| crystal | symmetry | case | functional | remark | average DOS within approximately ±0.2 eV of the Fermi level [states/eV per atom] |
|---|---|---|---|---|---|
| AlB4NAs4 | R3m | at 5 GPa | GGA-PBEsol | doubtful | 0.212 |
| monoclinic Au6InSn2 | C2/m, monoclinic | - | rMS-RPBEl | - | 0.355 |